DFT results

Calculations on perovskite CaTiO3 with 1 Sc for Ti and 1 interstitial H in 8 formula units (lowest arrangement found, stress-free, space group P1, pseudocubic axes a ≤ b ≤ c) with PBEsol on r²SCAN+rVV10 geometries (remark: not checked against measurements) yield a mean Born effective charge of H along a of 1.26 e, a mean Born effective charge of H along b of 0.35 e and a mean Born effective charge of H along c of 0.33 e.